Within ωB97X-D3(BJ), the gas-phase oxidative addition of CH₃OH to Ir(Me-amd)(CO) to give IrH(Me-amd)(CH₃O)(CO) (Me-amd: N,N'-dimethylacetamidinate) is found to have a Hirshfeld stockholder charge of the first reactant's iridium atom of 0.06 e, an O–H interatomic distance for the bond undergoing reaction in the second reactant of 0.96 angstrom, a Mayer bond order (MBO) of the reactive O–H bond in the second reactant of 0.98 and an O Hirshfeld charge (reactant 2) of -0.26 e.
the gas-phase oxidative addition of NH₃ to IrH(PF₃)₃ to form IrH₂(NH₂)(PF₃)₃ was studied in ωB97X-D3(BJ), where its Hirshfeld stockholder charge of the first reactant's iridium atom equals -0.23 e, its N–H interatomic distance for the bond undergoing reaction in the second reactant equals 1.01 angstrom, its Mayer bond order (MBO) of the reactive N–H bond in the second reactant equals 1.00 and its N Hirshfeld charge (reactant 2) equals -0.33 e.
the gas-phase oxidative addition of CH₃OH to IrCl₃ to form IrH(CH₃O)Cl₃ was studied in ωB97X-D3(BJ), where its Hirshfeld stockholder charge of the first reactant's iridium atom equals 0.28 e, its O–H interatomic distance for the bond undergoing reaction in the second reactant equals 0.96 angstrom, its Mayer bond order (MBO) of the reactive O–H bond in the second reactant equals 0.98 and its O Hirshfeld charge (reactant 2) equals -0.26 e.